indium(I) tetrafluoroborate (Pnma), S incorporated on the F sublattice ($\mathrm{S_{F}}$) (site 3 of 3), 1 of 16 replaced / PBE (remark: doubtful) / net spin moment of the cell 0.500 μB / largest spin moment on one atom 0.129 μB
Ga5P3As2 (Cm), neutral As vacancy (site 1 of 2), 30-atom cell / rSCAN (remark: doubtful) / net spin moment of the cell 0.111 μB / largest spin moment on one atom 0.016 μB
HfSeS (P3m1), Al incorporated on the Hf sublattice ($\mathrm{Al_{Hf}}$) (site 1 of 2), 1 of 8 replaced / vdW-DF-cx (remark: doubtful) / net spin moment of the cell 0.003 μB / largest spin moment on one atom 0.000 μB
SnSi$_{4}$C$_{5}$ (R3m), N incorporated on the C sublattice ($\mathrm{N_{C}}$) (site 3 of 5), N doping level: 6.67% / r2SCAN (remark: doubtful) / net spin moment of the cell 0.250 μB / largest spin moment on one atom 0.019 μB
Ca$_{2}$PI (R-3m), Se incorporated on the I sublattice ($\mathrm{Se_{I}}$), Se doping level: 25% / PBE (remark: doubtful) / net spin moment of the cell 0.436 μB / largest spin moment on one atom 0.101 μB
Si3CO8 (C2), Al substituting for Si (site 2 of 2), 1 in 12 / PBEsol / net spin moment of the cell 0.955 μB / largest spin moment on one atom 0.144 μB
germanium nitride (I-43d), neutral F interstitial ($\mathrm{F_{i}}$), calculated in a cell of 28 atoms / PBE / net spin moment of the cell 1 μB / largest spin moment on one atom 0.048 μB
Ga$_{6}$P$_{5}$As (P3m1), Ge incorporated on the P sublattice ($\mathrm{Ge_{P}}$) (site 5 of 5), Ge doping level: 5% / PBEsol (remark: doubtful: the moment doesn't fit the electron count, so bands are partly filled on this k-mesh) / net spin moment of the cell 0.549 μB / largest spin moment on one atom 0.054 μB